r2SCAN with HSE06 band edges gives interstitial As in beta-Si3N4 (P63/m) (remark: a lower state may be missing; the host's gap may be too narrow) a (+2/+1) thermodynamic transition level above the valence band edge of 1.80 eV, a (+2/+1) thermodynamic transition level below the conduction band edge of 3.97 eV, a (+1/0) thermodynamic transition level above the valence band edge of 2.87 eV, a donor ionization energy (+1/0) of 2.90 eV, an acceptor ionization energy (0/-1) of 3.35 eV and a (0/-1) thermodynamic transition level below the conduction band edge of 2.42 eV. dielectric-dependent range-separated hybrid r2SCAN predicts that W-site Nb paired with a neighbouring Se vacancy in free-standing ML 2H-WSe2 (remark: such values missed their lab check) has an acceptor ionization energy (0/-1) of 0.84 eV, a (0/-1) thermodynamic transition level below the conduction band edge of 1.74 eV and an ε(0/-1) − E_vac of -4.93 eV.